Simulation summary

harmonic transition-state theory on r2SCAN+rVV10//rev-vdW-DF2 gives MoOBr2* → MoOBr* + Br* on Mo(110) (remark: the same calculation in rev-vdW-DF2 missed its lab check on barriers) a log₁₀ of the forward rate constant k_f (s⁻¹) at 200 °C of 10.2, a log₁₀ of the forward rate constant k_f (s⁻¹) at 300 °C of 10.5, a log₁₀ of the forward rate constant k_f (s⁻¹) at 400 °C of 10.7 and a log10 of the reverse rate constant in s⁻¹ at 300 °C, per site at unit coverages of 4.9.

optB88-vdW//rev-vdW-DF2 gives HI* → H* + I* on the Si-terminated PtSi(011) surface (b < a < c setting) (remark: not checked against measurements) a reaction energy for separately adsorbed reactants and products of -1.94 eV.

rev-vdW-DF2 predicts that Ni(iPr-amd)2 adsorbed on Al/Ni-terminated NiAl(110) precovered with 21.9 Ni per nm² (1.64 nm² cell, iPr-amd: N,N'-diisopropylacetamidinate) (remark: this method missed its lab check on clean surfaces; it binds differently on the clean surface) has a change in adsorption energy relative to the clean surface (positive = weaker binding) of -1.60 eV.

LDA on r2SCAN geometries predicts that the inclusion of four hexagonally stacked layers on (111) in Ge (space group Fd-3m) (both faces together) (remark: not checked against measurements) has a fault energy per unit area of 151 mJ/m².

HSE06 on r2SCAN geometries predicts that an O atom (neighbours Ga at 1.86 Å (which has 4 O), Zn at 1.95 Å (4 O), Zn at 2.00 Å (3 O), Zn at 2.24 Å (4 O); 2.69 Å from the defect) at an O vacancy (charge 0; the missing O was bonded to 4 Zn; nearest metals Zn at 1.6 Å, Zn at 1.7 Å, Zn at 1.8 Å, Zn at 1.9 Å and Zn at 2.7 Å) in amorphous indium gallium zinc oxide with an atomic ratio of In:Ga:Zn = 1:3:6 (remark: such values missed their lab check; a learned potential made the glass) has a ¹⁷O NMR quadrupolar coupling parameter C_Q of 3.37 MHz and an EFG tensor asymmetry of 0.33.

harmonic transition-state theory on rev-vdW-DF2 predicts that CH2NH* dissociation to CH2* + NH* on Si-terminated WSi2(112) (tetragonal phase) (remark: this method missed its lab check on barriers) has a log₁₀ of the forward rate constant k_f (s⁻¹) at 200 °C of -0.3, a log₁₀ of the forward rate constant k_f (s⁻¹) at 300 °C of 2.1, a log₁₀ of the forward rate constant k_f (s⁻¹) at 400 °C of 3.8 and a reactive sticking coefficient at 300 °C (log10) of -0.3.

PBE0-D3(BJ) gives gaseous PbI2 a dipole moment of 3.63 D, an energy of the highest occupied molecular orbital of -7.27 eV, a theoretical HOMO-LUMO separation of 3.99 eV, an E_ZPVE of 2.3 kJ/mol, a standard absolute molar entropy, 298 K of 348 J/(mol K) and a harmonic wavenumber of the strongest infrared band of 163 cm⁻¹.

r2SCAN on HSE06 geometries predicts that the complex formed by a Si vacancy and an O-on-N antisite defect in sinoite (disilicon dinitride oxide) (charge 0, spin 1/2, about C1 symmetry, nucleus: Si with 2 O at 1.66 to 1.78 Å and 3 N at 1.81 to 1.94 Å, part of the defect, 1.93 Å from the atom with the most spin) has a Voronoi spin population of the atom of -0.003 electrons.

ωB97M-V//ωB97X-D3(BJ) gives the gas-phase dissociation SnH(OMe)⁻ → SnH⁻ + OCH3 (remark: not checked against measurements) a reaction energy for dissociation at 0 K of 3.02 eV.

PBEsol gives Sc/V co-substituted anatase TiO2 with 1 Sc and 1 V on the Ti sublattice per 8 f.u. (lowest arrangement found, stress-free) (remark: the same calculation in r2SCAN+rVV10 missed its lab check; these methods wrongly put other TiO2 phases below rutile) a total energy with respect to the rutile phase of -32.4 meV per formula unit.

B2GP-PLYP-D3(BJ)//ωB97X-D3(BJ) predicts that the dipolar dissociation (DD) channel e⁻ + GaH(NH2)2 → [NH2]⁻ + [GaH(NH2)]⁺ + e⁻ (gas phase) (remark: not checked against measurements) has a thermochemical threshold at 0 K of 9.99 eV.

ωB97M-V//ωB97X-D3(BJ) predicts that gaseous W(CO)4(NCMe) (name: (acetonitrile)tetracarbonyltungsten) has a ΔE for cation relaxation from the neutral equilibrium structure of -0.22 eV and an energy change of the anion on relaxation from the neutral geometry of -0.11 eV.

r2SCAN+rVV10 gives polar orthorhombic (Pca21) HfO2 ((101) film at +3% biaxial strain) a mass density of 10.195 g/cm^3 and an effective IR-active phonon frequency of 272 cm⁻¹.

ωB97M(2) with measured sublimation enthalpies and rev-vdW-DF2's formation energy of the solid gives TiCl4(g) + 4 SiH2Cl2(g) → TiSi2(s) + 2 SiCl2(g) + 8 HCl(g) (remark: the same calculation in ωB97M-V missed its lab check) a heat of reaction at 298 K (ΔH) of 8.23 eV.

r2SCAN gives an extra Cu atom in hydrogenated amorphous silicon carbonitride (SiCN:H) with 21% H (mean over cells' lowest sites) (remark: not checked against measurements; the glass is a bond-switching model; charge or spin leaves the guest in some cells; the guest binds to a flaw of the glass in some cells) a (0/+1) charge transition level above the VBM of 1.14 eV.

r2SCAN gives cubic zinc-blende AlN with 8.33% of the cations substituted by In (stress-free, one quasi-random Al44In4N48 cell) (remark: not checked against measurements) a ΔE vs. wurtzite (B4) of 26.9 meV per formula unit.